First-principles data

Crystal  Symmetry  Theory  Calculated electronic band gap [eV]
rhombohedral CaPb3Te4  R-3m, no. 166  hybrid DFT (HSE06)  1.44
cubic Cr4SnSe8  F-43m, no. 216  hybrid DFT (HSE06)  0.00